[MACE-MPA-0 (machine-learned potential)] RuRh2Pt [P4mm]: G_VRH = 139.7 GPa, Young's modulus (Voigt–Reuss–Hill average) = 360.0 GPa, elastic constant C11 = 496.0 GPa, elastic constant C12 = 145.6 GPa, elastic constant C13 = 213.9 GPa, elastic constant C33 = 411.1 GPa
[DFT (r2SCAN)] RhNi5In3Sn3 [Pmm2, orthorhombic], neutral In monovacancy (V_In) (next to 3 In and 6 Ni), 24-atom supercell, referenced to the pure elements: ΔE_f = 1.9 eV
[DFT (PBEsol)] Y2RhSn [P2_1/m, monoclinic], (100) surface, thickness t = 17.4 Å: WF = 3.8 eV
[HISS] LaNi6Ge4 [P-6m2], neutral Ge vacancy (10-fold site), 33-atom cell: density of states N(E) averaged over approximately E_F ± 0.4 eV = 0.407 states/eV per atom
[DFT (r2SCAN)] Ca2MnI6, neutral Mn-on-Ca antisite (Mn_Ca) in a sheet, 36-atom supercell: separation of the outermost nuclei along the surface normal = 3.437 angstrom, mean radial shift ⟨Δr⟩ of the defect's first neighbours (negative if inward) = -0.180 angstrom, largest atomic shift in the host crystal = 0.187 angstrom
[TASK] dichromium boride [Fddd, orthorhombic], (010) surface, thickness t = 7.3 Å: WF = 3.3 eV [experiment: Cr2B (Fddd): work function 2.46 eV (extrapolated to 0 K from linear high-temperature dependence)]
[PBEsol+D3] Au3Cu [Pmmn, orthorhombic]: density of states N(E) averaged over approximately E_F ± 0.4 eV = 0.258 states/eV per atom
[DFT-LDA] TiCuGeSi [P4/nmm, tetragonal]: density of states N(E) averaged over approximately E_F ± 0.4 eV = 0.459 states/eV per atom
[r2SCAN+SOC] Ca3Ag2Al7 [R-3m], Pd substituting for Ag, 1 in 8: substitutional energy = -1.3 eV
[hybrid DFT (HSE06)] rutile iridium oxide, Se on the Ir site (Se_Ir), Se doping level: 25%: density of states N(E) averaged over approximately E_F ± 0.4 eV = 0.262 states/eV per atom
[PET-OMat-S (machine-learned potential)] SrNi2Ge [R-3m, rhombohedral]: elastic constant C44 = 14.54 GPa, ν_H = 0.308, polycrystalline P-wave velocity = 4.291 km s⁻¹, polycrystalline transverse sound velocity = 2.258 km s⁻¹, Debye temperature Θ_D from the average sound velocity = 279.8 K
[SevenNet-l3i5 (machine-learned potential)] M-gadolinium tantalate, Bi on the Ta site (Bi_Ta), 1 of 4 replaced: substitutional energy = 7.8 eV
[HISS] Ti6N2O [P-31m, trigonal], (10-10) surface, thickness t = 4.5 Å: density of states N(E) averaged over approximately E_F ± 0.2 eV = 0.511 states/eV per atom
[vdW-DF3-opt1] Sc4Zr5 [I4/mmm, tetragonal], Hf on the Zr site (Hf_Zr) (next to 4 Sc and 8 Zr), 1 of 15 replaced: density of states N(E) averaged over approximately E_F ± 0.4 eV = 1.370 states/eV per atom
[r2SCAN+SOC] Mg9LaGa3 [P-1, triclinic]: density of states N(E) averaged over approximately E_F ± 0.4 eV = 0.372 states/eV per atom
[DFT (PBEsol)] SrPt2Ge [P6_3/mmc, hexagonal], (10-10) surface, thickness t = 11.3 Å: density of states N(E) averaged over approximately E_F ± 0.2 eV = 0.490 states/eV per atom